Simulation summary

Formula	Symmetry	Theory	Result	lab value
YFeB$_{4}$	Pbam	r2SCAN	density 5.43 g/cm³; energy above competing phases -21 meV/atom; cohesive energy 6.18 eV/atom; states at Fermi level 0.20 per eV per atom	-
CdZnSbAs	P2$_{1}$/c	r2SCAN	density 6.44 g/cm³; energy above competing phases 46 meV/atom; cohesive energy 2.11 eV/atom	-
SnGeS$_{2}$	P2$_{1}$/c	r2SCAN+rVV10	density 4.63 g/cm³; energy above competing phases 17 meV/atom; cohesive energy 3.82 eV/atom	-
A15 Mo3Ge	Pm-3n	r2SCAN	density 9.96 g/cm³; energy above competing phases -85 meV/atom; cohesive energy 5.35 eV/atom; states at Fermi level 0.46 per eV per atom	density = 9.7 g/cm³ (cubic)